DFT results

Calculations on stannite Cu2HgGeS4 (I-42m) (+2% biaxial strain in the (100) plane, other dimensions held) with HSE12+SOC yield a calculated E_g of 1.5 eV. When unstrained Cu2HgGeS4 (high-temperature orthorhombic, Pmn21) is measured, the band gap is 1.6 eV.
Calculations on Ca2I3Br (P-3m1) with LDA yield a calculated E_g of 2.4 eV.
Calculations on Ca3In2O6 (I4/mmm) (on the lattice of Sr3In2O6) with AM05 yield a calculated E_g of 0.8 eV.
With HSE06, we obtain for LaCdPTe (R-3m) a calculated E_g of 1.0 eV.
Calculations on AgCuIn4 (C2/m) with optB86b-vdW yield a calculated E_g of 0.0 eV.
With DD-RSH-CAM, we obtain for Ta3NbO10 (P1) (-1.5% uniaxial strain along [100]) a calculated E_g of 5.1 eV.
Calculations on Sr3Sc2O6 (I4/mmm) (+6.75% shear strain between [100] and [001]) with HSE06 yield a calculated E_g of 4.1 eV.
With HSE06, we obtain for MgAl2Se4 (Ima2) (C2 order) a calculated E_g of 2.5 eV.
Calculations on C4H8N2O4 (C2/m) (+2.4% shear strain between [100] and [010]) with DD-RSH-CAM yield a calculated E_g of 7.1 eV.
With LDA, we obtain for RbKNaAs (P63mc) a calculated E_g of 0.2 eV.
With HSE06, we obtain for Mg2LaAu2Ga2 (R-3m) a calculated E_g of 0.0 eV.
With TM, we obtain for In3GaTeSe3 (R3m) (-0.8% uniaxial strain along [11-20]) a calculated E_g of 0.4 eV.
With MGGAC, we obtain for TaMoCo4Al2 (P4/mmm) (+0.75% biaxial strain in the (001) plane) a calculated E_g of 0.0 eV.
With GGA-PBEsol, we obtain for Fe6CoPt2Rh (P4mm) a calculated E_g of 0.0 eV.
With HSE06+D3(BJ), we obtain for Ta2CSeTe (P3m1) a calculated E_g of 0.0 eV.
With HSE06+D3, we obtain for C4H9NO4Se (Pc) (at 2 GPa) a calculated E_g of 5.1 eV.